YCu3P2 in P-3m1, #164
functional: PET-OMat-S (machine-learned potential)
C11: 207.8 GPa
C12: 95.58 GPa
C13: 70.14 GPa
C33: 147.4 GPa
C44: 18.86 GPa

Fe5Pt3 in I4/mmm, #139, on the lattice of Fe5Co3
functional: MACE-MPA-0 (machine-learned potential)
C11: 564.0 GPa
C12: 114.6 GPa
C13: 371.3 GPa
C33: 330.9 GPa
C44: 195.7 GPa

CuNbO3 in R-3, #148
functional: PET-OMat-S (machine-learned potential)
C11: 105.4 GPa
C12: 70.40 GPa
C13: 29.28 GPa
C33: 93.53 GPa
C44: -17.01 GPa

Ni2CoSn in F-43m, #216
functional: PET-OMat-S (machine-learned potential)
C11: 145.1 GPa
C12: 164.2 GPa
C44: 101.4 GPa

Nb5CoZn4 in P4/mmm, #123, on the lattice of Hf5CoZn4
functional: PET-OMat-S (machine-learned potential)
C11: 66.71 GPa
C12: 106.3 GPa
C13: 123.3 GPa
C33: 48.18 GPa
C44: 42.16 GPa

NbAl3CN3 in P3m1, #156
functional: PET-OMat-S (machine-learned potential)
C11: 470.7 GPa
C12: 154.3 GPa
C13: 51.05 GPa
C33: 723.1 GPa
C44: -2411 GPa

TiSi in P4/mmm, #123
functional: r²SCAN
remark: doubtful: the cell is unstable against strain in DFT
C11: 265.8 GPa
C12: 47.33 GPa
C13: 101.1 GPa
C33: 275.8 GPa
C44: 89.95 GPa

Ir7Ge3Si in P-6m2, #187
functional: MACE-MPA-0 (machine-learned potential)
C11: 315.1 GPa
C12: 325.5 GPa
C13: 216.8 GPa
C33: 270.9 GPa
C44: -41.08 GPa

WAl4 in I4/m, #87
functional: HSE
remark: doubtful: the cell is unstable against strain in DFT
C11: 123.2 GPa
C12: 196.9 GPa
C13: 93.33 GPa
C33: 229.6 GPa
C44: 44.48 GPa

Pb3ZnTe4 in P-43m, #215
functional: GFN1-xTB (tight binding)
C11: 54.14 GPa
C12: 42.50 GPa
C44: -12.52 GPa

SbAlAs2 in P3m1, #156
functional: GGA-PBEsol
remark: doubtful: the cell is unstable against strain in DFT
C11: 82.66 GPa
C12: 35.67 GPa
C13: 17.58 GPa
C33: 40.90 GPa
C44: -17.55 GPa

ZrAgF6 in Fm-3m, #225
functional: PET-MAD-S 1.6 (machine-learned potential)
C11: 23.18 GPa
C12: 97.85 GPa
C44: 5.18 GPa

RuPtAgAl in F-43m, #216
functional: MACE-MPA-0 (machine-learned potential)
C11: 150.4 GPa
C12: 169.9 GPa
C44: 62.58 GPa

AgInZnSiTe4 in I-4
functional: GGA-PBEsol
remark: doubtful: the cell is unstable against strain in DFT
C11: 47.65 GPa
C12: 44.36 GPa
C13: 36.34 GPa
C33: 40.62 GPa
C44: -17.83 GPa

In3Al3N5Sb in P3m1, #156
functional: PET-MAD-S 1.6 (machine-learned potential)
C11: 208.3 GPa
C12: 94.90 GPa
C13: 26.55 GPa
C33: 154.5 GPa
C44: -23.65 GPa

VPb in P213
functional: PET-OMat-S (machine-learned potential)
remark: doubtful: the cell is unstable against strain in DFT
C11: 49.64 GPa
C12: 25.94 GPa
C44: -568.7 GPa

Pb2BeSTe2 in I4/mmm, #139
functional: SevenNet-0 (machine-learned potential)
C11: 30.81 GPa
C12: 9.47 GPa
C13: -0.76 GPa
C33: 49.93 GPa
C44: -0.21 GPa

Hf2Ni6B in Fm-3m, #225
functional: PET-OMat-S (machine-learned potential)
C11: 225.5 GPa
C12: 155.7 GPa
C44: -83.39 GPa

TiSiC2 in R3m, #160
functional: SevenNet-0 (machine-learned potential)
C11: 290.1 GPa
C12: 165.9 GPa
C13: 140.1 GPa
C33: 332.8 GPa
C44: -93.05 GPa

CdZn7 in Fm-3m, #225
functional: MACE-MPA-0 (machine-learned potential)
C11: 89.88 GPa
C12: 45.88 GPa
C44: -3.09 GPa

LaInH6 in R-3m
functional: GGA-PBEsol
remark: doubtful: the cell is unstable against strain in DFT
C11: 87.33 GPa
C12: 65.41 GPa
C13: 32.48 GPa
C33: 80.48 GPa
C44: 11.53 GPa

LuV2 in P6/mmm, #191
functional: SevenNet-l3i5 (machine-learned potential)
C11: -330.9 GPa
C12: 576.9 GPa
C13: 66.30 GPa
C33: 167.3 GPa
C44: 34.21 GPa

Ba2HfFeO6 in Fm-3m, #225
functional: r²SCAN
remark: doubtful
C11: 154.6 GPa
C12: 167.4 GPa
C44: 108.1 GPa

MoAl2 in I4/mmm, #139, on the lattice of CoAl2
functional: DFT-LDA
remark: doubtful: differences from other cells or methods may come from unequal k-meshes, smearings or other settings
C11: 251.3 GPa
C12: 410.5 GPa
C13: 269.0 GPa
C33: 434.7 GPa
C44: 150.2 GPa